Simulation summary

Compound & Symmetry & Case & Theory & Result \\
\hline
hexagonal Y$_{3}$Mg$_{7}$Ru & P6$_{3}$/mmc & - & r²SCAN & λ 0.27; relative contribution of the three lowest phonon branches to λ 11 %; SC transition temperature (Tc) 0.00 K; T$_{c}$ (anisotropic) 0.00 K; Sommerfeld constant γ including the electron-phonon factor (1 + λ) 16 mJ/(K² mol of formula units); density of states at the Fermi level for both spins 0.50 per eV per atom \\
triclinic Cu$_{3}$Nb$_{2}$O$_{8}$ & P$\bar{1}$ & at 300 K & r²SCAN & cubic anharmonicity of the forces at classical thermal amplitudes as a percentage of the harmonic term 16; percentage contribution of four-phonon processes to the scattering of heat-carrying phonons 7; coherence contribution to lattice thermal conductivity in percent 6 \\
orthorhombic CaU(PO$_{4}$)$_{2}$ & Pnma & - & r2SCAN+U and HSE06 & position of the strongest infrared absorption band 958 cm⁻¹; integrated intensity of the strongest infrared absorption band 2660 km/mol; ΣI_IR 10997 km/mol; wavenumber of the highest-lying longitudinal polar phonon 1170 cm⁻¹ \\
rhombohedral Na$_{3}$VO$_{3}$S & R3c & - & r²SCAN & ε$_{inf}$ 3.13; vibrational part of the static dielectric constant 3.54; refractive index n 1.77; birefringence δ 0.145; sub-bandgap reflectance 0.077; α$_{el}$ 12.6 Å³ per formula unit \\